Compound & Symmetry & Theory & Calculated band gap [eV] \\
\hline
GaAl$_2$NP$_2$ & I-4m2, no. 119 & HSE06 & 1.14 \\